Calculated properties

B3 aluminum phosphide, substitutional bismuth impurity at the aluminum site by HSE06 => Bi–P nearest-neighbour bond length for charge +2 2.57 Å, off-center displacement of Bi (charge state +2) 0.08 Å, Bi–P nearest-neighbour bond length for charge +1 2.62 Å, off-center displacement of Bi (charge state +1) 0.01 Å, Bi–P nearest-neighbour bond length for charge 0 2.64 Å, off-center displacement of Bi (charge state 0) 0.18 Å